At the scalar-relativistic PBE0 level, a single gas-phase pair of neutral He and Pd atoms (lowest electronic state found, classical scattering, repulsive part of the potential, vs. center-of-mass energy) (remark: not checked against measurements) shows a σMT(E = 100 eV) of 1.50 Å², a σMT(E = 300 eV) of 0.788 Å², a σMT(E = 1000 eV) of 0.336 Å² and a σMT(E = 3000 eV) of 0.121 Å².
According to LC-ωPBE-D3(BJ)/SMD//B3LYP-D4 with no outer waters, the aqueous equilibrium [TaO(OH)4(H2O)]⁻ + C2H2O4 ⇌ [Ta(C2O4)(OH)4]⁻ + 2 H2O (ligand, in any protonation state: oxalate) (remark: not checked against measurements, and ωB97M-V/SMD's mean absolute error on binding constants is 8.1 log units) has a log_10 K (25 °C) of 19.4.
At the ωB97X-D3(BJ) level, the product complex of the vapor-phase ligand redistribution MoO2Cl2 + SiH(CH3)3 → MoH(O)2Cl + SiCl(CH3)3 (singlet state) shows a scissile Mo–Cl bond distance of 2.88 angstrom, a Mayer bond index of the Mo-Cl bond that the reaction cleaves of 0.28, a scissile Si–H bond distance of 4.44 angstrom, a Mayer bond index of the Si-H bond that the reaction cleaves of 0.00, a Mo–H separation for the bond created by the reaction of 1.70 angstrom and a bond order (Mayer) of the Mo–H bond formed on going from reactants to products of 0.93.
According to harmonic transition-state theory on RPBE//rev-vdW-DF2, cyclo[C(CH2CH3)(SiCl3)CHCHCHCH]* → cyclo[C(CH2CH3)(SiCl2)CHCHCHCH]* + Cl* on Ru/Si-terminated CsCl-type RuSi(110) (remark: the reactant is unbound in this method, so this means little) has a log10 of the forward rate constant in s⁻¹ at 200 °C of -0.3, a log10 of the forward rate constant in s⁻¹ at 300 °C of 1.8 and a log10 of the forward rate constant in s⁻¹ at 400 °C of 3.2.